Computed values

compound  space group  system  method  mean Fermi velocity [×10⁵ m/s]
Cu4TlSe3  P4/mmm  structure optimized with r2SCAN  LAK  3.55
Bi2Pd3S2  I213  structure optimized with r2SCAN  PBEsol  6.50